DFT results

Calculations on the dissociation of adsorbed HF into adsorbed F and H on Ru(0001) with r2SCAN+rVV10//rev-vdW-DF2 (remark: not checked against measurements) yield a reaction energy relative to isolated adsorbed species, without coadsorbate interactions of -0.95 eV.
With HSE06, we obtain for a Si dangling bond (backed by three Si) with added H near the interface of nitrided SiO2 on Si(001) (1.4 Å deep in Si, measured from interface 1) (remark: one site in one model; a lower structure may be missing; this method missed its lab check) an energy required to remove the H atom to a free neutral atom at fixed defect charge 0 of 3.47 eV, a binding energy relative to an isolated H atom with the Fermi level at the Si valence band maximum (positive = bound) of 3.47 eV, a H detachment energy to a free atom (electron chemical potential at Si midgap, positive if bound) of 3.47 eV and a H binding energy with respect to the isolated atom, Fermi energy at the conduction-band edge of Si (positive if binding is favourable) of 3.16 eV.
Calculations on the P21/c monoclinic phase of ZrO2 with Gd dopants at 6.25% of cation sites and charge-neutralizing O vacancies at 1.56% of sites (film constrained in plane to the (001) net of the polar phase, biaxially strained by -2%, own lowest-energy orientation, alloy modeled by one Zr30Gd2O63 SQS) with LDA (remark: not checked against measurements) yield a shortest pseudocubic lattice parameter of 4.942 Å, a second-longest pseudocubic lattice parameter of 5.111 Å and a largest pseudocubic lattice parameter of 5.369 Å.
With r2SCAN+rVV10, we obtain for the reaction Si-O + H2O → Si-OH + H-O of one molecule with one Si-O bond in Si2N2O with an amorphous structure (attack at the Si of one SiO1N3 unit, 1.64 Å bond taken as typical, leaving O shared by 2 Si with a bridging angle of 128°) (remark: not checked against measurements; a learned potential made the glass) an E(pre-reaction complex) − E(empty glass) − E(free molecule) of -0.21 eV.
Calculations on the decomposition CH3NCH2* → CH2NCH2* + H* over Si-terminated PtSi(011), indexed with b < a < c with harmonic transition-state theory on RPBE//rev-vdW-DF2 (remark: the barrier may be too low, as DFT didn't follow the whole path) yield a log10 of the forward rate coefficient in s⁻¹ at 200 °C of -1.7, a log10 of the forward rate coefficient in s⁻¹ at 300 °C of 0.7, a log10 of the forward rate coefficient in s⁻¹ at 400 °C of 2.4, a log10 of the backward rate constant in site⁻¹ s⁻¹ at 300 °C and unit coverages of 3.5 and a log10 of the fraction of gas-phase collisions with the surface that lead to reaction at 300 °C of -5.9.
With LAK on r2SCAN geometries, we obtain for the P6₃mc phase of GaN with 1.39% of its nitrogen atoms replaced by oxygen (6.1×10²⁰ cm⁻³) (periodic dopants in the neutral charge state, lattice vectors of the r2SCAN-relaxed undoped host, spin-orbit effects omitted) (remark: the same calculation in HSE06 missed its lab check) a shift of the absorption onset to higher energy on filling the rigid bands of the undoped host with as many electrons of 1.049 eV, an optical mass for the same number of electrons added to the frozen bands of the undoped host of 0.373 m0 and an unscreened plasma energy of the undoped host in the rigid-band approximation at the same electron concentration of 1.50 eV.
With r²SCAN, we obtain for Sn3ZnZr5 (P63/mcm, #193) a lattice parameter a of 8.678 Å and a c of 5.888 Å.
Calculations on adsorbed SiF on the (111) surface of iridium (1.03 nm² of surface per periodic cell) with rev-vdW-DF2 (remark: the surface itself rearranges; at best metastable in rev-vdW-DF2; lies above a mixture of thinner and denser layers in rev-vdW-DF2) yield an eΦ at an adsorbate coverage of 14.5 per nm² of 6.31 eV and an average Bader charge per adsorbate at a coverage of 14.5 nm⁻² of 0.75 e.